When HfO2:Sr (Pca2₁, 6.25% cation-site substitution, 3.12% of O sites vacant for charge balance) ((001) film at +2% biaxial strain, one quasi-random Hf30Sr2O62 cell, uniform polarization reversal through the tetragonal structure) is calculated with HSE06 on r²SCAN+rVV10 geometries (remark: not checked against measurements; the tetragonal structure is distorted; the reversed state isn't stable), the barrier toward the tetragonal phase is 26.4 meV per formula unit.
We ran HSE06 on r²SCAN+rVV10 geometries on polar orthorhombic (Pca21) ZrO2 with Al on 12.5% of the cation sites and compensating vacancies on 3.12% of the O sites, with the dopants filling adjacent cation planes in turn, normal to the polar phase's b axis (stress-free, Zr28Al4O62 cell, uniform polarization reversal through the tetragonal structure) (remark: not checked against measurements; the polar phase is strongly distorted; the tetragonal structure is distorted; the reversed state isn't stable) and found that its barrier toward the tetragonal phase is 3.3 meV per formula unit.
We ran HSE06 on r²SCAN+rVV10 geometries on polar orthorhombic (Pca21) HfO2 with Al on 12.5% of the cation sites and compensating vacancies on 3.12% of the O sites ((111) film at 0% biaxial strain, one quasi-random Hf28Al4O62 cell, uniform polarization reversal through the tetragonal structure) (remark: not checked against measurements; a more distorted form of the stress-free polar phase is lower; the tetragonal structure is distorted; the reversed state isn't stable) and found that its barrier toward the tetragonal phase is 13.2 meV per formula unit.